Q: What does r2SCAN+rVV10 give for the reaction O-AlMe(OiPr)* + H2 → O-AlH(OiPr)* + CH4 (co-reactant's ligand exchange; following O-H* + AlMe2(OiPr) → O-AlMe(OiPr)* + CH4; the grafted Al is bonded to one O and one OH of the surface) on SiO$_2$(101) (α-cristobalite, 4.9 single silanols/nm²) (periodic cell with a 1.63 nm² cross section)?
A: The E$_{HOMO}$ − E$_{vac}$ of the slab after the reaction step with any gaseous product removed is -6.96 eV, the slab LUMO energy relative to vacuum after the reaction step (any gaseous product removed) is -1.53 eV and the change in outward dipole moment per cell from the pre-reaction to the post-reaction surface (any gaseous product removed) is -0.08 e Å.